We ran r2SCAN+rVV10 on CdGeSe [P3m1] and found that its formation energy is -0.05 eV per atom.
We ran TM on Sc3TeS2 [P-3m1] (-1.5% biaxial strain in the (0001) plane) and found that its calculated band gap is 0.00 eV.